Crystal  System  Functional  Remark  Electronic energy of the singlet relative to the triplet [eV]
gaseous V(OH)2⁻  triplet, anion of: dihydroxovanadium  PBE0-D3(BJ)//ωB97X-D3(BJ)  the singlet is spin-contaminated, so the true gap is probably about twice this; a ground state's spin is unsure  0.46
gaseous RhOBr2⁻  triplet, anion of: dibromooxorhodium  B2GP-PLYP-D3(BJ)//ωB97X-D3(BJ)  the singlet is spin-contaminated, so the true gap is probably about twice this  0.25
gaseous RuH(CO)⁻  triplet, anion of: carbonylhydridoruthenium  B2GP-PLYP-D3(BJ)//ωB97X-D3(BJ)  the singlet is spin-contaminated, so the true gap may differ much; a ground state's spin is unsure; spin-contaminated  0.23
gaseous Nb(OH)2⁻  triplet, anion of: dihydroxoniobium  ωB97M-V//ωB97X-D3(BJ)  the singlet is spin-contaminated, so the true gap is probably about twice this  0.39
gaseous MoCl3(OtBu)  name: (tert-butoxo)trichloromolybdenum  ωB97M-V//ωB97X-D3(BJ)  the singlet is spin-contaminated, so the true gap is probably about twice this  0.32
gaseous WH5⁺  triplet, rearranged, cation of: tungsten pentahydride  r2SCAN-D4//ωB97X-D3(BJ)  -  0.24
gaseous TiCl3(NH3)⁻  triplet, anion of: amminetrichlorotitanium  PBE0-D3(BJ)//ωB97X-D3(BJ)  the singlet is spin-contaminated, so the true gap is probably about twice this  0.42
gaseous Cu(OH)(Me-amd)⁺  triplet, cation of: (N,N'-dimethylacetamidinato)(hydroxo)copper  B2GP-PLYP-D3(BJ)//ωB97X-D3(BJ)  the singlet is spin-contaminated, so the true gap is probably about twice this; a ground state's spin is unsure  0.10
gaseous ZrCp⁺  triplet, cation of: (cyclopentadienyl)zirconium  B2GP-PLYP-D3(BJ)//ωB97X-D3(BJ)  the singlet is spin-contaminated, so the true gap is probably about twice this  0.15
gaseous Ru(OH)3⁺  triplet, cation of: trihydroxoruthenium  ωB97M-V//ωB97X-D3(BJ)  the singlet is spin-contaminated, so the true gap is probably about twice this  0.29
gaseous WH4  name: tungsten tetrahydride  PBE0-D3(BJ)//ωB97X-D3(BJ)  the singlet is spin-contaminated, so the true gap is probably about twice this  0.44
gaseous RuO2I⁺  triplet, cation of: iododioxoruthenium  B2GP-PLYP-D3(BJ)//ωB97X-D3(BJ)  the singlet is spin-contaminated, so the true gap is probably about twice this; a ground state's spin is unsure  0.10
gaseous NbO⁺  triplet, cation of: niobium monoxide  B2GP-PLYP-D3(BJ)//ωB97X-D3(BJ)  the singlet is spin-contaminated, so the true gap is probably about twice this  0.24
gaseous Ti(NH3)  name: amminetitanium  PBE0-D3(BJ)//ωB97X-D3(BJ)  the singlet is spin-contaminated, so the true gap is probably about twice this  0.47
gaseous Ru(CO)(N2)  name: carbonyl(dinitrogen)ruthenium  B2GP-PLYP-D3(BJ)//ωB97X-D3(BJ)  the singlet is spin-contaminated, so the true gap is probably about twice this  0.33
gaseous Ru(tBu-dad)  name: (1,4-di-tert-butyl-1,4-diazabutadiene)ruthenium  PBE0-D3(BJ)//ωB97X-D3(BJ)  the singlet is spin-contaminated, so the true gap may differ much; a ground state's spin is unsure  0.00
gaseous MoCpBr2⁻  triplet, anion of: dibromo(cyclopentadienyl)molybdenum  r2SCAN-D4//ωB97X-D3(BJ)  the singlet is spin-contaminated, so the true gap may differ much  0.36
gaseous CH3OO⁺  triplet, cation of: methylperoxyl radical  B2GP-PLYP-D3(BJ)//ωB97X-D3(BJ)  the singlet is spin-contaminated, so the true gap may differ much; the ion is at best metastable  0.25
gaseous TiCp(OH)2⁻  triplet, anion of: (cyclopentadienyl)dihydroxotitanium  ωB97M-V//ωB97X-D3(BJ)  the singlet is spin-contaminated, so the true gap may differ much; a ground state's spin is unsure  0.10
gaseous HO2⁺  triplet, cation of: hydroperoxyl radical  B2GP-PLYP-D3(BJ)//ωB97X-D3(BJ)  the singlet is spin-contaminated, so the true gap may differ much  0.27
gaseous VCl3(NHMe)⁻  triplet, anion of: trichloro(methylamido)vanadium  B2GP-PLYP-D3(BJ)//ωB97X-D3(BJ)  the singlet is spin-contaminated, so the true gap is probably about twice this  0.57
gaseous MoHCl4⁻  triplet, anion of: tetrachlorohydridomolybdenum  PBE0-D3(BJ)//ωB97X-D3(BJ)  the singlet is spin-contaminated, so the true gap is probably about twice this  0.36
gaseous PtF5⁺  triplet, cation of: platinum pentafluoride  B2GP-PLYP-D3(BJ)//ωB97X-D3(BJ)  the singlet is spin-contaminated, so the true gap is probably about twice this  0.16
gaseous MoO(OMe)⁺  triplet, cation of: methoxooxomolybdenum  B2GP-PLYP-D3(BJ)//ωB97X-D3(BJ)  the singlet is spin-contaminated, so the true gap is probably about twice this  0.28